Computed values

HfTiN2 in #123, (110) facet, 10.9 Å thick film
functional: DFT (PBEsol)
surface energy σ: 1.53 J/m^2

Na2CdSi in #216, (110) facet, 12.3 Å thick film
functional: DFT (r2SCAN)
surface energy σ: 0.39 J/m^2

rock-salt SnTe in #225, (001) facet, 9.4 Å thick film
functional: WC
remark: doubtful: it includes the strain energy of another functional's geometry
surface energy σ: 0.29 J/m^2

Fe4Ni in I4/m, (110) surface, 13.3 Å film
functional: EAM (force field)
surface energy σ: 1.78 J/m^2

MnS2 in #205, (001) facet, 5.5 Å thick film
functional: DFT-LDA
remark: doubtful: it includes the strain energy of another functional's geometry
surface energy σ: 1.03 J/m^2

RuCoZnGe in #216, (110) facet, 4.1 Å thick film
functional: DFT (PBE)
remark: doubtful: it includes the strain energy of another functional's geometry
surface energy σ: 1.72 J/m^2

fcc Ni, (001) facet, 10.5 Å thick film
functional: DFT-LDA
remark: doubtful: it includes the strain energy of another functional's geometry
surface energy σ: 2.82 J/m^2
measured: Ni (Fm-3m): mean surface energy 1.73 J/m²

rock-salt YSb in Fm-3m, (110) surface, 6.5 Å film
functional: rev-vdW-DF2
remark: doubtful: it includes the strain energy of another functional's geometry
surface energy σ: 1.29 J/m^2

MoPb2 in #180, (0001) facet, 12.6 Å thick film
functional: DFT (PBE)
remark: doubtful: it includes the strain energy of another functional's geometry
surface energy σ: 0.53 J/m^2

PdAg2 in Immm, (001) surface, 4.3 Å film
functional: DFT (PBEsol)
remark: doubtful: it includes the strain energy of another functional's geometry
surface energy σ: 1.31 J/m^2

NbAs in #109, (110) facet, 7.3 Å thick film
functional: DFT (PBEsol)
surface energy σ: 2.16 J/m^2

tetragonal BaNi2As2, (100) facet, 8.2 Å thick film
functional: DFT (PBE)
surface energy σ: 0.79 J/m^2